amorphous InGaZnO4, O atom (bonded to 1 In, 2 Ga and 1 Zn; 3.95 Å from the defect) at interstitial H (charge -1; as a hydroxyl; nearest metals Ga at 2.6 Å, Zn at 2.6 Å, Zn at 2.8 Å, In at 2.9 Å and In at 3.1 Å) by LAK on r²SCAN geometries (remark: such values missed their lab check; a learned potential made the glass; metals trap two of the electrons, and in HSE06 such forms are almost never as stable as charge +1) => C_Q(¹⁷O) -2.22 MHz
amorphous In-Ga-Zn-O (In:Ga:Zn = 1:2:1), O atom (bonded to 2 Ga and 1 Zn; 3.83 Å from the defect) at interstitial H (charge +1; as a hydroxyl; nearest metals Ga at 2.3 Å, Zn at 2.4 Å, Ga at 2.5 Å, Zn at 2.7 Å and Ga at 2.9 Å) by LAK on r²SCAN geometries (remark: such values missed their lab check; a learned potential made the glass; the sign means little, as η is near 1) => C_Q(¹⁷O) 2.28 MHz
indium gallium oxide (amorphous, 1 In per 1 Ga), O atom (bonded to 1 In and 2 Ga at 1.84 to 2.17 Å), defect-free, melt-quenched sample 3 by HSE06 on r²SCAN geometries (remark: such values missed their lab check; a learned potential made the glass) => C_Q(¹⁷O) 4.50 MHz
amorphous In-Ga-Zn oxide (In:Ga:Zn = 10:1:1), O atom (bonded to 4 In; 2.99 Å from the defect) at an O vacancy holding two H (charge 0; as two H on metals; the missing O was bonded to 3 In and 1 Zn; nearest metals In at 2.1 Å, In at 2.2 Å, Zn at 2.3 Å, In at 3.1 Å and In at 3.2 Å) by HSE06 on r²SCAN geometries (remark: such values missed their lab check; a learned potential made the glass) => C_Q(¹⁷O) -2.88 MHz
amorphous In-Ga-Zn-O (In:Ga:Zn = 2:2:1), O atom (bonded to 2 In and 1 Ga; 3.31 Å from the defect) at interstitial H (charge -1; as H on metal; nearest metals Zn at 1.6 Å, In at 2.3 Å, In at 2.6 Å, Ga at 3.4 Å and In at 3.6 Å) by LAK on r²SCAN geometries (remark: such values missed their lab check; a learned potential made the glass; usually not the lowest form at this charge) => C_Q(¹⁷O) 4.22 MHz
amorphous In-Ga-Zn oxide (In:Ga:Zn = 4:2:3), O atom (bonded to 3 In and 1 Zn; 3.90 Å from the defect) at an O vacancy (charge 0; the missing O was bonded to 2 In and 1 Ga; nearest metals Ga at 1.6 Å, In at 1.8 Å, In at 1.9 Å, In at 3.1 Å and Ga at 3.3 Å) by LAK on r²SCAN geometries (remark: such values missed their lab check; a learned potential made the glass) => C_Q(¹⁷O) 2.33 MHz
amorphous In-Ga-Zn-O (In:Ga:Zn = 2:1:2), O atom (bonded to 1 In, 1 Ga and 2 Zn; 2.77 Å from the defect) at an O vacancy holding one H (charge +1; as H on metal; the missing O was bonded to 1 In, 1 Ga and 1 Zn; nearest metals Ga at 1.6 Å, Zn at 2.0 Å, In at 2.4 Å, Zn at 3.5 Å and Zn at 3.7 Å) by HSE06 on r²SCAN geometries (remark: such values missed their lab check; a learned potential made the glass) => C_Q(¹⁷O) 1.88 MHz
indium zinc oxide (amorphous, 1 In per 2 Zn), O atom (bonded to 1 In and 3 Zn; to 1 In and 2 Zn without the defect; 3.37 Å from the defect) at interstitial H (charge +1; as a hydroxyl; nearest metals Zn at 2.4 Å, Zn at 2.6 Å, Zn at 2.6 Å, In at 2.7 Å and Zn at 2.8 Å) by LAK on r²SCAN geometries (remark: such values missed their lab check; a learned potential made the glass) => C_Q(¹⁷O) -2.24 MHz
amorphous In-Ga-Zn oxide (In:Ga:Zn = 1:1:2), O atom (bonded to 2 In and 1 Zn at 1.92 to 2.12 Å), defect-free, quenched sample 2 by r²SCAN (remark: such values missed their lab check; a learned potential made the glass) => C_Q(¹⁷O) 4.25 MHz, η_Q 0.44
indium zinc oxide (amorphous, 1 In per 3 Zn), O atom (bonded to 2 In and 2 Zn at 1.98 to 2.30 Å), defect-free, melt-quenched sample 3 by r²SCAN (remark: such values missed their lab check; a learned potential made the glass) => C_Q(¹⁷O) -2.76 MHz, η_Q 0.50
amorphous-phase Ga2O3, O atom (bonded to 3 Ga; 3.35 Å from the defect) at an O vacancy (charge 0; the missing O was bonded to 3 Ga; nearest metals Ga at 1.7 Å, Ga at 1.9 Å, Ga at 3.1 Å, Ga at 3.2 Å and Ga at 3.7 Å) by HSE06 on r²SCAN geometries (remark: such values missed their lab check; a learned potential made the glass; includes a lasting rearrangement of the glass) => C_Q(¹⁷O) 6.70 MHz
amorphous In-Ga-Zn-O (In:Ga:Zn = 2:1:1), O atom (bonded to 2 In and 1 Ga; 2.81 Å from the defect) at interstitial H (charge +1; as a hydroxyl; nearest metals Ga at 2.5 Å, In at 2.6 Å, In at 2.6 Å, Zn at 2.8 Å and In at 2.9 Å) by r²SCAN (remark: such values missed their lab check; a learned potential made the glass; the sign means little, as η is near 1) => C_Q(¹⁷O) 3.23 MHz, η_Q 0.92
indium gallium oxide (amorphous, 3 In per 1 Ga), O atom (bonded to 3 In and 1 Ga at 1.98 to 2.54 Å), defect-free, melt-quenched sample 1 by LAK on r²SCAN geometries (remark: such values missed their lab check; a learned potential made the glass) => C_Q(¹⁷O) 2.18 MHz
amorphous In-Ga-Zn-O (In:Ga:Zn = 2:3:1), O atom (bonded to 1 In and 2 Ga at 1.85 to 2.17 Å), defect-free, melt-quenched sample 2 by r²SCAN (remark: such values missed their lab check; a learned potential made the glass) => C_Q(¹⁷O) 5.35 MHz, η_Q 0.40
amorphous In-Ga-Zn-O (In:Ga:Zn = 1:1:4), O atom (bonded to 1 Ga and 3 Zn; 3.12 Å from the defect) at an O vacancy holding one H (charge +1; as H on metal; the missing O was bonded to 1 In and 3 Zn; nearest metals Zn at 1.9 Å, Zn at 1.9 Å, Zn at 1.9 Å, In at 2.4 Å and Zn at 3.4 Å) by LAK on r²SCAN geometries (remark: such values missed their lab check; a learned potential made the glass) => C_Q(¹⁷O) 2.33 MHz
amorphous In-Ga-Zn-O (In:Ga:Zn = 4:1:1), O atom (bonded to 3 In and 1 Ga; 2.87 Å from the defect) at interstitial H (charge +1; as a hydroxyl; nearest metals Ga at 2.4 Å, In at 2.6 Å, In at 2.6 Å, In at 2.9 Å and Ga at 3.2 Å) by r²SCAN (remark: such values missed their lab check; a learned potential made the glass) => C_Q(¹⁷O) -3.59 MHz, η_Q 0.24
amorphous In-Ga-Zn oxide (In:Ga:Zn = 3:1:1), O atom (bonded to 2 In and 1 Ga at 1.88 to 2.19 Å), defect-free, quenched sample 3 by HSE06 on r²SCAN geometries (remark: such values missed their lab check; a learned potential made the glass; the sign means little, as η is near 1) => C_Q(¹⁷O) -3.26 MHz
amorphous In-Ga-Zn-O (In:Ga:Zn = 5:1:6), O atom (bonded to 2 In, 1 Ga and 1 Zn; 3.97 Å from the defect) at interstitial H (charge +1; as a hydroxyl; nearest metals Zn at 2.4 Å, Zn at 2.6 Å, In at 2.7 Å, In at 2.9 Å and Zn at 3.0 Å) by HSE06 on r²SCAN geometries (remark: such values missed their lab check; a learned potential made the glass) => C_Q(¹⁷O) -2.46 MHz
amorphous In-Ga-Zn oxide (In:Ga:Zn = 2:1:3), O atom (bonded to 1 In, 1 Ga and 2 Zn; 2.72 Å from the defect) at interstitial H (charge -1; as a hydroxyl; nearest metals Zn at 2.4 Å, Zn at 2.5 Å, In at 2.6 Å, In at 2.6 Å and In at 2.7 Å) by LAK on r²SCAN geometries (remark: such values missed their lab check; a learned potential made the glass; metals trap two of the electrons, and in HSE06 such forms are almost never as stable as charge +1; includes a lasting rearrangement of the glass) => C_Q(¹⁷O) 3.50 MHz
amorphous In-Ga-Zn-O (In:Ga:Zn = 1:3:2), O atom (bonded to 2 Ga and 1 Zn at 1.84 to 1.97 Å), defect-free, melt-quenched sample 2 by LAK on r²SCAN geometries (remark: such values missed their lab check; a learned potential made the glass) => C_Q(¹⁷O) 5.30 MHz
indium zinc oxide (amorphous, 1 In per 1 Zn), O atom (neighbours Zn at 1.90 Å (which has 4 O), Zn at 1.96 Å (4 O), In at 2.18 Å (5 O), In at 2.44 Å (6 O); 1.56 Å from the defect) at an O vacancy (charge +2; the missing O was bonded to 3 In and 2 Zn; nearest metals In at 2.0 Å, In at 2.4 Å, Zn at 2.5 Å, Zn at 2.7 Å and In at 2.7 Å) by LAK on r²SCAN geometries (remark: such values missed their lab check; a learned potential made the glass) => C_Q(¹⁷O) 1.47 MHz, η_Q 0.53
amorphous In-Ga-Zn-O (In:Ga:Zn = 5:1:3), O atom (bonded to 4 In; 2.89 Å from the defect) at an O vacancy holding one H (charge +1; as H on metal; the missing O was bonded to 2 In and 1 Zn; nearest metals In at 2.1 Å, In at 2.1 Å, Zn at 2.2 Å, In at 3.2 Å and Zn at 3.2 Å) by HSE06 on r²SCAN geometries (remark: such values missed their lab check; a learned potential made the glass) => C_Q(¹⁷O) -2.64 MHz
amorphous In-Ga-Zn-O (In:Ga:Zn = 1:3:6), O atom (bonded to 1 In, 1 Ga and 2 Zn at 1.86 to 2.36 Å), defect-free, melt-quenched sample 4 by r²SCAN with semicore states (remark: such values missed their lab check; a learned potential made the glass; the sign means little, as η is near 1) => C_Q(¹⁷O) 1.80 MHz
amorphous In2O3, O atom (bonded to 4 In at 2.09 to 2.22 Å), defect-free, quenched sample 4 by r²SCAN (remark: such values missed their lab check; a learned potential made the glass) => C_Q(¹⁷O) 2.75 MHz, η_Q 0.62